Simulation summary

Crystal & Space group & Method & Incompressibility [GPa] \\
\hline
MgRh₃Zn₂ & P3̄m1 & PBEsol & 173 \\